Simulation summary

crystal & symmetry & system & functional & V/N [Å3/atom] \\
\hline
Pd$_{6}$PbSb & C2/m & C2/m atomic arrangement & MACE-MPA-0 (machine-learned potential) & 17.2 \\
Rh$_{7}$Sn$_{3}$ & C2/m & at a pressure of 6 GPa & DFT-PBEsol & 14.9 \\